Formula  Symmetry  Theory  Computed smallest direct gap [eV]  VBM quasiparticle weight Z  QP weight at the CBM  Computed E_g (with SOC) [eV]  Computed lowest direct energy gap with spin–orbit effects [eV]
BaGeSi₃O₉  P6̄c2  GW (G0W0@r²SCAN)  7.59  0.80  0.87  7.36  7.59